{"compound": "amorphous SiO₂ with 4.1×10¹⁴ OH/cm²", "system": "tricarbonyl(trimethylenemethane)ruthenium adsorbed on a full inhibitor layer of 1,2,4-triazole (bound by triazole + OH* → C2H2N3* + H2O; 3.4 per nm²), cell footprint 1.45 nm²", "method": "HSE06-D3(BJ)//r2SCAN+rVV10", "remark": "not checked against measurements; one patch of a glass that a learned potential made; the slab has a lower form", "molecular adsorption energy (negative if bound) [eV]": -0.61}
{"compound": "β-Si3N4(0001) with 6.0 OH and 6.0 NH per nm²", "system": "MoO2Cl2 adsorbed on a full inhibitor layer of bis(dimethylamino)dimethylsilane (bound by SiMe2(NMe2)2 + H* → SiC4H12N* + C2H7N; 2.0 per nm²), 1.50 nm² cell", "method": "rev-vdW-DF2//r2SCAN+rVV10", "remark": "not checked against measurements; the slab has a lower form", "molecular adsorption energy (negative if bound) [eV]": -0.54}
{"compound": "W (110), bare", "system": "bis(ethylcyclopentadienyl)ruthenium adsorbed on a full inhibitor layer of ethanol (bound by EtOH → C2H5O* + ½ H2; 6.7 per nm²), less one molecule per cell,, cell footprint 1.48 nm²", "method": "rev-vdW-DF2//r2SCAN+rVV10", "remark": "not checked against measurements; the reference layer relaxed to a lower form", "molecular adsorption energy (negative if bound) [eV]": -0.50}